DFT-HSE06 predicts that the (100) surface of MgNb2S4 (Pnnm) (ending in half a plane of MgNb2 over 2 S, 2 S, MgNb2 and 2 S, from the bulk band edges) has an electron affinity of 3.14 eV.
DFT-HSE06 predicts that the (100) facet of Ag3PdF7 (No. 8) (outermost layer 2 F, subsurface F, from the bulk band edges) has an electron affinity of 6.14 eV.
DFT-HSE06 gives the (11-23) surface of CaMg3(CO3)4 (R32) (ending in O (out of 3 O) over half a plane of Mg, C, 2 O, half a plane of O, O, half a plane of C, Mg, 3 O, half a plane of O and C, from the bulk band edges) an electron affinity of 0.95 eV.
DFT-HSE06 predicts that the (11-20) facet of K3MnCrO8 (No. 160) (outermost layer 2 O, subsurface K3MnCrO4, from the bulk band edges) has an electron affinity of 5.45 eV.
DFT-HSE06 gives the (331) facet of antifluorite Rb2O (outermost layer Rb, subsurface O, from the bulk band edges) an electron affinity of -0.21 eV.
DFT-HSE06 gives the (001) facet of ZnSnSb2 (No. 122) (outermost layer a half-occupied layer of Sb, subsurface ZnSn, from the bulk band edges) an electron affinity of 4.20 eV.
r2SCAN+rVV10 gives the (111) facet of PBr7 (No. 62) (outermost layer Br, subsurface Br and 2 Br, from the bulk band edges) an electron affinity of 4.64 eV.
DFT-r2SCAN gives the (001) facet of Bi2(SO4)3 (No. 15) (outermost layer Bi, subsurface O, from the bulk band edges) an electron affinity of 2.34 eV.
DFT-HSE06 predicts that the (110) surface of GeSe2 (Ibam) (ending in Se over Se and 2 Ge, from the bulk band edges) has an electron affinity of 4.52 eV.
r2SCAN+U predicts that the (100) facet of Sr2FeSbO6 (No. 87) (outermost layer 2 O, subsurface Sr2FeSbO2, from the bulk band edges) has an electron affinity of 4.09 eV.
DFT-HSE06 predicts that the (110) facet of Bi3InMo2O12 (No. 15) (outermost layer O, subsurface O, Mo, a half-occupied layer of O, O, O, Bi and Bi, from the bulk band edges) has an electron affinity of 4.92 eV.
DFT-HSE06 gives the (101) surface of Ag2ZnSnS4 (I-42m) (ending in half a plane of Zn over S, from the bulk band edges) an electron affinity of 4.83 eV.
DFT-r2SCAN predicts that the (10-11) facet of VFe4AlSi2 (No. 166) (outermost layer a half-occupied layer of Al, subsurface Fe, from the bulk band edges) has an electron affinity of 3.59 eV.
DFT-HSE06 gives the (112) surface of Mg5SeS4 (I4/mmm) (ending in half a plane of MgSe over MgS, from the bulk band edges) an electron affinity of 2.36 eV.
DFT-HSE06 gives the (010) facet of C9H7NaO7 (No. 2) (outermost layer H, subsurface O, from the bulk band edges) an electron affinity of 2.20 eV.
DFT-HSE06 gives the (101) facet of La3Gd5O12 (No. 24) (outermost layer O, subsurface GdO, La2O2, GdO, O and GdO, from the bulk band edges) an electron affinity of 0.07 eV.
DFT-HSE06 gives the (110) surface of MgHgCd2S4 (I-42m) (ending in Cd2S2 over MgHgS2, from the bulk band edges) an electron affinity of 4.50 eV.
DFT-HSE06 predicts that the (110) facet of Hf3GeO8 (No. 215) (outermost layer 2 O, subsurface 2 Hf, from the bulk band edges) has an electron affinity of 1.71 eV.
r2SCAN+U+rVV10 predicts that the (001) surface of C4H12N2O10P2V2 (P21/c) (ending in half a plane of H over 2 H and VO, from the bulk band edges) has an electron affinity of 2.80 eV.
r2SCAN+rVV10 gives the (001) facet of CuC2S2O6F6 (No. 2) (outermost layer 2 F, subsurface F, from the bulk band edges) an electron affinity of 5.70 eV.
DFT-HSE06 predicts that the (110) facet of Ca3In2As4 (No. 58) (outermost layer As, subsurface In, Ca and As, from the bulk band edges) has an electron affinity of 3.69 eV.
DFT-HSE06 predicts that the (10-10) surface of Ge3Te2Se (P3m1) (ending in half a plane of GeSe over GeTe, from the bulk band edges) has an electron affinity of 3.99 eV.
DFT-HSE06 gives the (101) facet of alpha-Na3PS4 (outermost layer a half-occupied layer of Na, subsurface Na, from the bulk band edges) an electron affinity of 1.52 eV.
DFT-r2SCAN gives the (110) facet of Y7ScO12 (No. 15) (outermost layer YO2, subsurface Sc2O2, from the bulk band edges) an electron affinity of 1.12 eV.